Calculated properties

Compound & System & Method & Remark & Electric quadrupole coupling constant C_Q of the O-17 nucleus [MHz] \\
\hline
amorphous oxide with a metal composition of In:Ga:Zn = 2:1:3 & O atom (bonded to 3 In and 2 Zn; to 3 In and 1 Zn without the defect; 3.14 Å from the defect) at an O vacancy (charge +2; the missing O was bonded to 2 In and 2 Zn; nearest metals Zn at 1.8 Å, In at 2.6 Å, Zn at 2.6 Å, In at 2.7 Å and In at 3.4 Å) & HSE06 on r²SCAN geometries & such values missed their lab check; a learned potential made the glass; includes a lasting rearrangement of the glass & -1.80 \\
amorphous oxide with a metal composition of In:Ga:Zn = 2:3:1 & O atom (bonded to 1 In and 2 Ga; to 2 In and 2 Ga without the defect; 1.83 Å from the defect) at an O vacancy (charge +2; the missing O was bonded to 2 In and 2 Ga; nearest metals Ga at 2.2 Å, In at 2.4 Å, In at 2.5 Å, Ga at 3.0 Å and Ga at 3.3 Å) & LAK on r²SCAN geometries & such values missed their lab check; a learned potential made the glass & 5.08 \\
amorphous In-Zn mixed oxide with a molar In-to-Zn ratio of 5:1 & O atom (bonded to 3 In at 2.06 to 2.15 Å), sample 7, generated by quenching, no defect introduced & HSE06 on r²SCAN geometries & such values missed their lab check; a learned potential made the glass & 5.55 \\
amorphous oxide with a metal composition of In:Ga:Zn = 4:1:1 & O atom (bonded to 3 In and 1 Ga; 3.70 Å from the defect) at interstitial H (charge +1; as a hydroxyl; nearest metals In at 2.4 Å, In at 2.6 Å, In at 2.7 Å, Ga at 2.8 Å and Ga at 2.8 Å) & HSE06 on r²SCAN geometries & such values missed their lab check; a learned potential made the glass; includes a lasting rearrangement of the glass & 3.05 \\